DFT results

VASP and PySCF (embedded CASSCF) gives K2SiF6:Mn4+ (P = 7 GPa) a vertical ⁴A_2 → ⁴T_2 transition energy of 2.751 eV, a ⁴T_2 Stokes shift of 0.357 eV and a luminescence energy of 2.394 eV.